{"compound": "SrPd3O4", "space_group": "Pm-3n", "method": "r2SCAN", "free-carrier plasma frequency [eV]": 0.97, "v_F,rms [×10⁵ m/s]": 1.79, "ρ_0λ product [×10⁻¹⁶ Ω m²]": 107}